DFT results

Task: estimate the HISS result for interstitial O near the a-SiO2/a-InGaZnO4 interface (1.8 Å deep in the amorphous SiO2 measured from interface #1, number of Si bonds 2 for charge +2 e and 2 for charge -2 e) (remark: one site in one model; the same calculation in HSE06 missed its lab check).
Answer: effective U for charge state -1 -0.06 eV